Calculated properties

AlIrO$_4$ (space group Cmmm, orthorhombic) by vdW-DF => density of states within about 0.4 eV of the Fermi energy 0.452 states/eV per atom
Sc$_2$Pr$_2$CaO$_7$ (space group I4/mmm, tetragonal), on the lattice of SrPr2Sc2O7 by PBEsol => density of states within about 0.4 eV of the Fermi energy 0.937 states/eV per atom, spin polarization near the Fermi level 99.93 %, largest single-site spin moment (m$_{max}$) 1.888 μB
Si3GeSn2 (space group P3m1) by mBEEF => density of states within about 0.4 eV of the Fermi energy 0.145 states/eV per atom
Ta5W3N6 (space group C2/m) by HSE12+SOC => density of states within about 0.4 eV of the Fermi energy 0.284 states/eV per atom
Lu6Se5 (space group C2/m), -1.6% biaxial strain in the (001) plane by r2SCAN+D3(BJ)-ATM => density of states within about 0.4 eV of the Fermi energy 0.514 states/eV per atom
PdNiPt$_8$La$_2$ (space group P6/mmm, hexagonal) by HISS => density of states within about 0.4 eV of the Fermi energy 0.510 states/eV per atom
CrRh2 (space group Pnma) by vdW-DF => density of states within about 0.4 eV of the Fermi energy 0.938 states/eV per atom
B$_5$Al$_3$PSb$_7$ (space group Pmm2, orthorhombic), -1.6% uniaxial strain along [100] by r2SCAN => density of states within about 0.4 eV of the Fermi energy 0.073 states/eV per atom, E$_{strain}$ 2.343 meV per atom, σ (uniaxial, tension positive) -2.140 GPa
CuPd$_9$Fe$_2$ (space group P4/mmm, tetragonal) by PBEsol => density of states within about 0.4 eV of the Fermi energy 0.929 states/eV per atom, spin polarization near the Fermi level -27.96 %, largest single-site spin moment (m$_{max}$) 3.283 μB
Bi$_2$NiSr$_3$O$_9$ (space group P$\bar{3}$m1, trigonal) by r2SCAN => density of states within about 0.4 eV of the Fermi energy 0.099 states/eV per atom
TiSc$_3$N$_2$ (space group P6$_3$/mmc, hexagonal), at 6 GPa by PBEsol => density of states within about 0.4 eV of the Fermi energy 0.705 states/eV per atom
La5Cd2Sn (space group I4/mcm), on the lattice of La5Zn2Sn by LDA => density of states within about 0.4 eV of the Fermi energy 1.252 states/eV per atom